ordered PbZr0.5Hf0.5O3 (R3m), +1.6% uniaxial strain along [0001] by GLLB-SC → harmonic mean of the directional hole effective masses 1.007 mₑ
In5P3As2 (R3m) by PBE → mass density 4.898 g cm⁻³, mean nearest-neighbour (NN) spacing 2.605 Å, cell length a 4.278 Å, c lattice constant 52.41 Å, mean distance d_avg of the 4 nearest atoms from the In site 2.621 Å
HfMoAs4 (Cm) by MS2 (remark: doubtful: it includes the strain energy of another functional's geometry) → ΔHf -0.55 eV atom⁻¹
In2PAs (P3m1), +1% biaxial strain in the (0001) plane by HSEsol → theoretical smallest valence-to-conduction band gap at the same k-point 0.599 eV
Ru4GeSi3 (R3) by MACE-MPA-0 (machine-learned potential) → mean atomic volume 13.6 Å^3/atom
Lu3Ni2Ge2 (Pbcm) by PBE → mean atomic volume 18.5 Å^3/atom
PbSn3S8 (Cmmm) by SevenNet-0 (machine-learned potential) → ΔHf -0.13 eV atom⁻¹
TaVN2 (P3m1) by PBE → ΔHf -0.81 eV atom⁻¹